Calculated properties

* orthorhombic GeIr (space group Pnma), DFT-r2SCAN optimised structure, b0 < a0 < c0: LAK Fermi velocity averaged over the Fermi surface 6.02 ×10⁵ m/s